Computed values

formula & symmetry & method & remark & E$_{mix}$ (ref. AgInGeS$_4$ and AgInGeTe$_4$, both I-4) [meV/atom] \\
\hline
AgInGeTeS$_3$ & P1 & LC-ωPBE & doubtful: it includes the strain energy of another functional's geometry & 18.00 \\